DFT results

Calculations on an H atom (of a hydroxyl; nearest O at 0.997 and 1.70 Å; its O has Ga at 1.88 Å (which has 4 O), In at 2.18 Å (6 O)) at interstitial H (charge +1; as a hydroxyl; nearest metals Ga at 2.3 Å, In at 2.5 Å, In at 2.8 Å, In at 3.1 Å and Zn at 3.2 Å) in amorphous phase of InGaZnO4 (3 K/ps quench) with LAK on r2SCAN geometries (remark: such values missed their lab check, which had only other elements; a learned potential made the glass) yield a ²H NMR quadrupolar coupling parameter C_Q of 0.199 MHz and a quadrupolar asymmetry of 0.10.